DFT results

## a-InGaZnO4 (low density, 4.75 g/cc), O atom (bonded to 1 In, 2 Ga and 1 Zn at 1.89 to 2.26 Å), pristine structure from quench run 1
r2SCAN meta-GGA results
remark: such values missed their lab check; a learned potential made the glass
oxygen-17 quadrupolar coupling C_Q: -1.82 MHz
asymmetry η_Q of the quadrupole coupling tensor: 0.72